First-principles data

| Compound | Symmetry | Case | Method | Volume [Å³ per atom] |
|---|---|---|---|---|
| In2 Zn1 Zr1 | I4/mmm, tetragonal | - | HSE | 20.7 |
| Al1 Cu1 Pd1 Rh1 | F-43m, cubic | biaxially strained by +3% in the (111) plane | GGA-PBEsol | 13.6 |
| C3 Hf1 Nb1 Ti1 | I4mm, tetragonal | - | MS-PBEl | 11.3 |
| ordered NbNiSi0.25Ge0.75 | I4mm, tetragonal | ε_[110] = +0.75%, uniaxial | r²SCAN+SOC | 14.1 |
| TiPd6In | P4/mmm | - | GGA-PBEsol | 15.0 |
| Au1 Ni4 | R-3m, rhombohedral | pressurized to 4 GPa | EAM (force field) | 12.1 |
| Nb4CN | Cmmm | - | AM05 | 13.8 |
| S1 Se2 Te3 Zr3 | P1, triclinic | - | BEEF-vdW | 30.2 |